Simulation summary

La2Pt2Te [P4/mbm, No. 127] by r2SCAN+rVV10 → absorptive part of the interband relative permittivity at 0.5 eV 26, absorptive part of the interband relative permittivity at 0.75 eV 27, absorptive part of the interband relative permittivity at 1 eV 20, absorptive part of the interband relative permittivity at 1.25 eV 25, absorptive part of the interband relative permittivity at 1.5 eV 29, absorptive part of the interband relative permittivity at 2 eV 16